CHGNet 0.3.0 (machine-learned potential) run on delta-WN in P-6m2, +3% biaxial strain in the (0001) plane finished: strain energy Es = 18.61 meV atom⁻¹, mean in-plane stress (negative in compression) = 9.301 GPa
PBEsol run on rock-salt AgCl in No. 225, -1.5% [110] uniaxial strain finished: strain energy Es = 0.247 meV atom⁻¹, uniaxial tensile stress (negative in compression) = -0.245 GPa
PBE run on WTaTe4, sheet, +0.75% biaxial strain in its plane (remark: doubtful) finished: strain energy Es = 1.258 meV atom⁻¹
PBEsol run on GeSi3 in No. 44, +1% (010) biaxial strain finished: strain energy Es = 2.684 meV atom⁻¹, mean in-plane stress (negative in compression) = 2.062 GPa
SevenNet-0 (machine-learned potential) run on Fe-Pt-Ni compound FePtNi6 in No. 123, +0.75% [001] uniaxial strain finished: strain energy Es = 0.159 meV atom⁻¹, uniaxial tensile stress (negative in compression) = 0.595 GPa
GFN1-xTB (tight binding) run on TaWTi6C8 in P2/m, -1.5% uniaxial strain along [010] finished: strain energy Es = 2.562 meV atom⁻¹, uniaxial tensile stress (negative in compression) = -6.151 GPa
SevenNet-l3i5 (machine-learned potential) run on ScCuOTe in No. 25, +3% (001) biaxial strain finished: strain energy Es = 17.09 meV atom⁻¹, mean in-plane stress (negative in compression) = 4.788 GPa
r2SCAN run on rhombohedral Bi in No. 166, +4.5% [0001]/[11-20] shear strain finished: strain energy Es = 2.642 meV atom⁻¹, shear stress = 0.498 GPa